DFT results

* SnSi3Ge4 [P-4m2], +0.8% uniaxial strain along [001]: PET-MAD-S 1.6 (machine-learned potential) volume 23.2 Å³ per atom
* LiMn<sub>4</sub>O<sub>8</sub> [R-3m]: DFT (PBEsol) a 5.639 angstrom, lattice constant c 14.88 angstrom, density ρ 4.312 g/cc, average nearest-neighbor distance 1.922 angstrom